formula, symmetry, functional, remark, result
a-Al₀.₇Zr₀.₃O₁.₆₅/GaN stack, -, DFT (r2SCAN), a learned potential made the glass, mass density of the insulator 3.71 g cm⁻³; electronic dielectric constant of the gate insulator 3.22
YSb(100)/TiC(100), -, r²SCAN+rVV10, -, ideal work of separation 1.38 J/m²; shortest distance across the interface 2.28 Å; Φ(YSb) − Φ(TiC) -0.477 eV
"TiAl(001)/ZrN(100), fit 2", -, r²SCAN+rVV10, -, ideal work of separation 3.30 J/m²; shortest distance across the interface 2.11 Å; Φ(TiAl) − Φ(ZrN) 2.38 eV
"Pt(110)/ZrW₂(110), fit 3", -, r²SCAN+rVV10, -, ideal work of separation 7.07 J/m²; shortest distance across the interface 2.61 Å; Φ(Pt) − Φ(ZrW₂) 1.83 eV
"Si(110)/SrCN₂(011̄2), fit 2", -, r²SCAN+rVV10 with HSE06 band edges, -, valence band offset Ev(Si) − Ev(SrCN₂) 3.00 eV; conduction band offset Ec(Si) − Ec(SrCN₂) -0.296 eV
"BaMg₂P₂(101̄1) contacted by Au(111), fit 4", -, r²SCAN+rVV10 with HSE06 band edges, this method failed a lab check: a barrier's change between two metals on one substrate, n-type SBH 0.601 eV; p-type SBH 1.16 eV
V₆AlGe, "Pm3̄, no. 200", r²SCAN+rVV10, -, ρ_calc 6.29 g cm⁻³; decomposition energy ΔEd (compound minus competing phases) 51 meV per atom; atomisation energy per atom 4.96 eV per atom; DOS at EF 1.09 per eV per atom
Al(111)/FeSi₂(110), -, r²SCAN+rVV10, -, shortest distance across the interface 2.41 Å; interfacial dipole shift -0.566 eV
CaF₂(110)/Sc₂Se₃(001), -, r²SCAN+rVV10, -, ideal work of separation 0.802 J/m²; shortest distance across the interface 1.97 Å; interfacial dipole shift -1.87 eV
MoSi₂(110)/1L WSi₂N₄, -, r²SCAN+rVV10, -, unrelaxed W_sep 0.397 J/m²; equilibrium interlayer distance deq 3.48 Å; contact work function 4.16 eV; ΔE_vac on adding the sheet -0.491 eV
"HgCdS (Hg fraction 0.5)/Cd₀.₁₂₅Mg₀.₈₇₅S₀.₉₃₇₅Se₀.₀₆₂₅ heterostructure, coherently strained to (110)-oriented Hg₀.₅Cd₀.₅S", -, HSE06+SOC, -, conduction band offset Ec(Cd₀.₁₂₅Mg₀.₈₇₅S₀.₉₃₇₅Se₀.₀₆₂₅) − Ec(Hg₀.₅Cd₀.₅S) 1.55 eV; valence band offset Ev(Hg₀.₅Cd₀.₅S) − Ev(Cd₀.₁₂₅Mg₀.₈₇₅S₀.₉₃₇₅Se₀.₀₆₂₅) 0.797 eV; calculated Eg(Hg₀.₅Cd₀.₅S) 1.16 eV; calculated Eg(Cd₀.₁₂₅Mg₀.₈₇₅S₀.₉₃₇₅Se₀.₀₆₂₅) 3.51 eV
P-3m1 La2O2S(0001) on Fm-3m K2SiF6(111), -, r²SCAN+rVV10, -, ideal work of separation 0.309 J/m²; shortest distance across the interface 2.66 Å; interfacial dipole shift 0.922 eV